Calculated properties

Task: estimate the DFT (r2SCAN) result for Zr3GaN in Cmcm (-1% uniaxial strain along [001]).
Answer: maximum first-shell bond length around gallium 2.950 angstrom and average lateral strain 0.268 %

Q: What does DFT (r2SCAN) give for Ga6AsP5 in C222?
A: The maximum first-shell bond length around gallium is 2.426 angstrom.

Task: estimate the DFT (r2SCAN) result for CdGa3 in Cmmm (-1% uniaxial strain along [010]).
Answer: maximum first-shell bond length around gallium 3.168 angstrom and average lateral strain 0.315 %

Q: What does DFT (r2SCAN) give for orthorhombic CaIrGaSn in Cmc2₁, No. 36 (at a pressure of 2 GPa)?
A: The maximum first-shell bond length around gallium is 3.215 angstrom and the volume change is -2.514 %.